Simulation summary

| Crystal | Space group | Functional | Result |
|---|---|---|---|
| FeSbO2Cl | P1 | r2SCAN+U+rVV10 | conduction-band effective mass at 33° from [1−1−1] 3.6 m₀; conduction-band effective mass at 5° from [110] 4.4 m₀; electron effective mass in a direction tilted 19 degrees from the c axis 7.7 m₀ |
| Mn3WO6 | R3 | r2SCAN+U | in-plane electron effective mass m*ab 1.4 m₀; electron effective mass me* along the c direction 3.9 m₀ |